* YB2C2 (P4/mbm), (101) surface, 7.3 Å film: DFT (PBE) WF 3.4 eV